Simulation summary

- adsorbate-free AlSb(110), reaction AsH3(g) → AsH2* + H* (dissociative adsorption; AsH2 goes to the Al atom and H to the Sb atom) at two bonded surface atoms (bare Al and bare Sb), 1.61 nm² cell: transition-state theory on ωB97M-V//r2SCAN+rVV10 (remark: r2SCAN+rVV10 missed its lab check on barriers; a higher saddle may lie on the way) log10 of the rate in s⁻¹ per unoccupied site for gas-phase reactant at 1 Torr crossing the barrier at 400 °C -1.3, log10 of the rate in s⁻¹ per unoccupied site for gas-phase reactant at 1 Torr crossing the barrier at 550 °C -0.5, log10 of the rate in s⁻¹ per unoccupied site for gas-phase reactant at 1 Torr crossing the barrier at 700 °C 0.1, log10 of the rate constant in s⁻¹ from the adsorbed state at 400 °C 3.2, log10 of the rate constant in s⁻¹ from the adsorbed state at 550 °C 4.9, log10 of the rate constant in s⁻¹ from the adsorbed state at 700 °C 6.1
- monoclinic hafnium dioxide, substitutional Sr impurity at the Hf site, charge -1, spin 1/2, about C1 symmetry, nucleus: Sr with 7 O at 2.28 to 2.48 Å, part of the defect, 2.38 Å from the atom with the most spin: DD-PBE0 on HSE06 geometries (remark: this charge is never the stable one; the isotropic part lacks core polarization) strontium-87 Fermi-contact hyperfine coupling -16.8 MHz, b(⁸⁷Sr) (hyperfine convention A∥ = a + 2b) -5.56 MHz
- rs-CaO (16-f.u. supercell, 8 Ca replaced with Zn), one quasi-random cell, stress-free, space group P1, pseudocubic axes a ≤ b ≤ c, single domain at 0 K and fixed strain: r2SCAN+rVV10 with PBEsol's Born charges and ε∞ (remark: this method missed its lab check) smallest principal component of the static permittivity tensor 18.7, intermediate principal static relative permittivity 21.1, static relative permittivity ε_r (maximum principal value) 37.7
- O_i point defect near the interface of a-Al₂O₃ on a-SiO₂, 2.7 Å into the amorphous Al2O3 from interface 1, bonded to 1 Al + 1 Si at charge 0, bonded to 3 Al at charge -2: TASK (remark: one site in one model; includes a wider rearrangement of the stack; the defect moves or rebonds away from this site; not converged with the cell's size; the same calculation in HSE06 missed its lab check) defect level (0/-2) above E_V of a-Al₂O₃ 0.27 eV
- zinc blende gallium(III) arsenide, substitutional Pt impurity at the Ga site, charge -2, spin 1/2, about Cs symmetry, nucleus: Pt with 4 As at 2.41 to 2.42 Å, part of the defect and with the most spin: PBEsol on HSE06 geometries atomic spin population (Voronoi partitioning) 0.329 electrons
- clean Cu(111) + 4.6 O/nm², recoil ejection of O from the surface, kick along the outward normal to the O atom, which has 3 O-Cu bonds to the surface and is outermost, 0.66 nm² cell at 0 K: r2SCAN average O-Cu bond length to the surface before the kick 1.86 Å, atoms-in-molecules (AIM) charge on the kicked O before the impulse -0.94 e, mean Bader charge ⟨q_Cu⟩ of its bonding partners before the recoil 0.26 e
- zinc-blende AlP in F-43m, Ba on Al's site: r2SCAN with HSE06 band edges (remark: this method missed its lab check) q_min (lowest stable charge state) -1 e
- glassy InGaZnO₄, O atom (bonded to 2 Ga and 1 Zn; 2.73 Å from the defect) at an O vacancy with one H 2.6 Å away (charge -1; as H on metal; the missing O was bonded to 1 In, 1 Ga and 1 Zn; the metals nearest to the vacant site are In at 1.5 Å, Ga at 1.6 Å, Ga at 2.6 Å, Ga at 3.5 Å and Ga at 3.6 Å): LAK on r2SCAN geometries (remark: such values missed their lab check; a learned potential made the glass; the structure isn't a minimum in HSE06; metals trap two of the electrons, and in HSE06 such forms are almost never as stable as charge +1) ¹⁷O quadrupolar coupling constant C_Q 3.80 MHz
- Pca2₁ Hf₀.₅Zr₀.₅O₂ with Sc on 9.38% and V on 9.38% of the cation sites, stress-free, one quasi-random Hf13Zr13Sc3V3O64 cell, single domain, axis 1 the long one and 3 along the polarization as counted from fluorite: PBEsol (remark: not checked against measurements) stiffness coefficient C11 271 GPa, stiffness coefficient C22 323 GPa, stiffness coefficient C33 333 GPa, stiffness coefficient C23 111 GPa, stiffness coefficient C13 70 GPa, stiffness coefficient C12 94 GPa
- CH₂CH(CH₂)O on the (100) surface of iridium: rev-vdW-DF2 Bader charge on the adsorbate (net) -0.60 e, adsorbate-induced work function change, one adsorbate per 1.19 nm² -0.56 eV, highest harmonic vibrational frequency of the adsorbate 3004 cm^-1
- antipolar Pbca Hf₀.₅Zr₀.₅O₂ co-doped with 3.12% Y on the cation sublattice and 1.56% F on the anion sublattice, stress-free, one quasi-random Zr16Hf15YO63F cell: r2SCAN (remark: not checked against measurements) ΔE relative to the polar Pca2_1 phase -11.4 meV per formula unit
- reaction Hf(CH3O)(MeCp)2(CH3)(g) + SiH4(g) → HfSi(s) + 2 cyclo[C(CH2)CHCHCHCH](g) + HCHO(g) + 3 H2(g) + CH4(g): r2SCAN+rVV10//rev-vdW-DF2 (remark: this method missed its lab check, putting depositions too far uphill) ZPE-uncorrected reaction energy (electronic energies only) 5.55 eV, free energy change of the reaction at 200 °C, 1 bar of each gas 1.86 eV, free energy change of the reaction at 300 °C, 1 bar of each gas 1.19 eV, free energy change of the reaction at 400 °C, 1 bar of each gas 0.53 eV
- the intermediate in the aqueous cleavage of the Si-N bond of Si(OH)3-NHSi(OH)3 (a cluster model of silicon nitride) by HF with HCl, 3 further explicit waters, etchant at 1 mol/L, its parts already together, associative path; at this point: adduct: ωB97M-V/SMD//B3LYP-D4 Wiberg bond index (WBI) for the Si-N bond to the departing group 0.42, intrinsic atomic orbital partial charge on the central silicon atom 1.91 e, IAO charge q(N) of the leaving atom -0.97 e, Si–F Wiberg index for the newly created bond 0.52
- cubic yttrium(III) oxide in Ia3̄, vacancy–N complex (V_Y–N_O), charge +4, C1 symmetry, local vibrational mode: the 4th highest of 6: r2SCAN KE(defect N)/KE(mode) 0.76, fractional contribution to the kinetic energy of the mode from one oxygen atom located 1.27 Å from the defect nitrogen 0.08, fractional contribution to the kinetic energy of the mode from one oxygen atom located 1.26 Å from the defect nitrogen 0.08, fractional contribution to the kinetic energy of the mode from one oxygen atom located 1.24 Å from the defect nitrogen 0.07, angle of the mode eigenvector to a ⟨100⟩ axis at the defect's nitrogen atom 12 deg
- V segregated to the coincidence interface between Mo(001) and TiN(001), one solute atom per 0.79 nm², matched at 8:9 surface cells, rotated by 45°, TiN strained by -0.7% and -0.7%: r2SCAN (remark: this method missed its lab check; an idealized interface, with no sites tried inside the TiN) Rice-Wang change in work of separation per solute atom, solute on the Mo fracture surface (negative if embrittling) 0.15 eV, change in ideal work of separation per area, solute remaining on the Mo surface 0.03 J/m2
- titanium diboride in P6/mmm, AlB2-type structure, in tension along [0001], other stresses relaxed: r2SCAN (remark: past the first instability in r2SCAN) true tensile stress at 27.5% strain 62.2 GPa, true tensile stress at 30% strain 63.2 GPa, true tensile stress at 32.5% strain 63.6 GPa, true tensile stress at 35% strain 63.3 GPa, true tensile stress at 37.5% strain 62.5 GPa, true tensile stress at 40% strain 61.3 GPa
- platinum dialuminide in Fm3̄m, substitutional Ni impurity at the Pt site: optB86b-vdW on r2SCAN geometries (remark: not checked against measurements) heat of solution of nickel (references: bulk Ni and bulk Pt) 1.35 eV
- amorphous In-Zn-O with In:Zn = 1:1, Zn atom (bonded to 4 O; 3.68 Å from the defect) at an O vacancy holding one H (charge +1; as H on metal; the missing O was bonded to 1 In and 2 Zn; nearest metals Zn at 1.7 Å, Zn at 1.9 Å, In at 2.2 Å, Zn at 3.3 Å and Zn at 3.5 Å): r2SCAN (remark: such values missed their lab check; a learned potential made the glass) QCC C_Q for Zn-67 25.1 MHz, EFG asymmetry parameter η 0.76
- short-circuited Pt/BaTiO₃/Pt heterostructure (tetragonal P4mm film, all layers (001)-oriented), 17 cation planes thick, ending in BaO, fcc Pt strained to fit the film, abrupt single-domain model, with La in place of all the outermost cations at its top interface, polarized away from the top interface, reached by spontaneous reversal from the opposite polarity: PBEsol on r2SCAN+rVV10 geometries (remark: not checked against measurements) shift of the top interface's electron barrier from the stoichiometric interface's (with the stoichiometric capacitor polarized the opposite way) 0.01 eV
- amorphous In-Zn oxide (In:Zn = 1:5), O atom (of a hydroxyl; neighbours Zn at 1.93 Å (which has 4 O), Zn at 1.93 Å (4 O); H at 1.022 Å; 1.02 Å from the defect) at interstitial H (charge -1; as a hydroxyl; nearest metals Zn at 2.4 Å, Zn at 2.6 Å, Zn at 2.7 Å, Zn at 2.9 Å and Zn at 3.0 Å): r2SCAN ΔSCF (remark: a learned potential made the glass; it may ionize in a larger cell; metals trap two of the electrons, and in HSE06 such forms are almost never as stable as charge +1; without the cell's charged background, about 0.2 eV higher per unit of positive charge) O 1s XPS binding energy shift vs. the mean over O atoms in the defect-free film 0.34 eV
- the reaction SiClF2* → SiClF* + F* on Co/Si-terminated CoSi2(110): harmonic transition-state theory on rev-vdW-DF2 (remark: this method missed its lab check on barriers) log10 of the rate constant of the forward reaction in s⁻¹ at 200 °C 7.8, log10 of the rate constant of the forward reaction in s⁻¹ at 300 °C 8.7, log10 of the rate constant of the forward reaction in s⁻¹ at 400 °C 9.3, log₁₀(k_−1/s⁻¹), reverse step, per site with θ = 1 for each reacting adsorbate, T = 300 °C 11.3
- AlOs in Pm3̄m, Zn diffusion via vacancies, on Al's site, paired with a vacancy of Al: PBEsol on r2SCAN geometries (remark: not checked against measurements; an upper bound; activation energies built on it missed their lab check) migration energy for three-dimensional diffusion 3.89 eV, energy of the highest solute–vacancy exchange transition state above the lowest-energy solute–vacancy pair 2.24 eV
- free-standing (011) slab of polar orthorhombic (Pca21) ZrO₂ with 8 cation layers, polar axis c, with 3 × (O replaced by 2 F) on each face per 38 Å² cell: r2SCAN+rVV10 (remark: not checked against measurements) (d_1,2 − d_bulk)/d_bulk for cation planes numbered from the +P face -11.0 %, (d_2,3 − d_bulk)/d_bulk for cation planes numbered from the +P face 8.2 %, (d_3,4 − d_bulk)/d_bulk for cation planes numbered from the +P face 1.6 %, (d_4,5 − d_bulk)/d_bulk for cation planes numbered from the +P face 1.6 %, (d_5,6 − d_bulk)/d_bulk for cation planes numbered from the +P face -1.4 %, (d_6,7 − d_bulk)/d_bulk for cation planes numbered from the +P face 9.9 %
- TiO₂-terminated tetragonal SrTiO₃ (001), originally clean, after adsorbing 9.9 HF per square nanometre, removal of one surface atom as TiF4(g), 1.21 nm² cell: rev-vdW-DF2//r2SCAN+rVV10 (remark: not checked against measurements; a rebuilt layer, which a real surface needn't reach; an upper bound) removal energy of the most easily removed site found, with surface species providing any ligands 3.96 eV
- clean W(110) surface, C atom (bonded to H, 2 C and Hf, and to W of the surface) of intact adsorbed HfCp(NMe2)3, coverage 0.88 per nm²: PBEsol ΔSCF on r2SCAN+rVV10 geometries (remark: its lab check passed, but had no case like this; partly dissociated, with a bond stretched by over 18%) binding energy of the C 1s photoemission line (zero at the Fermi level, calibrated using one measured line) 284.13 eV
- hydroxylated α-cristobalite SiO₂(101) (single silanols, 4.9 OH/nm²), reaction O-AlMe(OiPr)* + N2H4 → O-Al(OiPr)(NHNH2)* + CH4 (co-reactant's ligand exchange; following O-H* + AlMe2(OiPr) → O-AlMe(OiPr)* + CH4; the grafted Al is bonded to one O and one OH of the surface), 1.63 nm² cell: HSE06-D3(BJ)//r2SCAN+rVV10 with a CCSD(T) cluster correction (remark: r2SCAN+rVV10 missed its lab check on barriers) intrinsic activation energy (adsorbed state to transition state) 1.71 eV, E_TS relative to the separated reactants 0.77 eV, E(TS) − E(adsorbed products) 1.64 eV
- zinc blende carborundum, substitutional Ga impurity at the Si site, 3C polytype, charge 0, spin 1/2, about C3v symmetry: HSE06 integrated spin density summed over all C sites 0.93 electrons, integrated spin density summed over all Ga sites 0.04 electrons, integrated spin density summed over all Si sites 0.04 electrons
- MoCl₄* → MoCl₃* + Cl* elementary reaction on Si-terminated Mo₃Si ((110) facet) with an Cl precoverage of 7.4 per nm², 1.35 nm² cell: harmonic transition-state theory on RPBE//rev-vdW-DF2 (remark: the layer rearranges into a higher form than its reference, and a lower one may exist; any barrier to entering the layer is left out; may be too fast, as any rise to the separated fragments isn't counted) log₁₀ of the reaction probability per gas-surface collision at 300 °C, without blocking by the layer -29.8
- clean Co(0001) surface, surface Co atom (bonded to 9 Co, and to 2 C of the adsorbate; 0.3 Å above the adsorbate-free surface's top heavy atom) beside intact adsorbed CoCp(CO)2, coverage 1.19 per nm²: r2SCAN ΔSCF on r2SCAN+rVV10 geometries (remark: its lab check passed, but had no case like this; its calibration, in a metal, may not carry over; about the mean of a spin-split line) binding energy of the Co 2p3/2 photoemission line (zero at the Fermi level, calibrated using one measured line) 778.31 eV
- GaN (wurtzite), Zn content 37.5% and Mo content 12.5% of cation sites, stress-free, one quasi-random Ga24Zn18Mo6N48 cell, uniform polarization reversal through the layered hexagonal structure: HSE06 on r2SCAN+rVV10 geometries (remark: a structure wasn't relaxed in its final electronic state; a structure has almost no gap, so the k-mesh may be too coarse; an electronic state is unsure) computed energy gap (at the transition state) 0.60 eV
- tungsten monocarbide in P6̄m2, Rh interstitial: RPBE on r2SCAN geometries (remark: not checked against measurements) heat of solution of Rh from bulk rhodium 10.29 eV
- pristine AlN (101̄0) facet, C atom (in C12H10Co2O6; bonded to O, C and 2 Co) of reacted dicobalt hexacarbonyl tert-butylacetylene (rearranged), coverage 0.59 per nm²: r2SCAN ΔSCF on r2SCAN+rVV10 geometries (remark: not checked against measurements; other products may be lower; less sure, as electrons probably drifted into a level that the hole pulls down) core-level C 1s binding-energy shift (relative to C bonded to O and Co in gaseous CCTBA, a mean over 6 such atoms) -2.12 eV, final-state (screening) part of the C 1s shift (relative to C bonded to O and Co in gaseous CCTBA, a mean over 6 such atoms) -2.00 eV